First-principles data

Compound, Functional, Calculated smallest direct gap [eV]
monoclinic sodium azide, HSE06 hybrid DFT, 5.832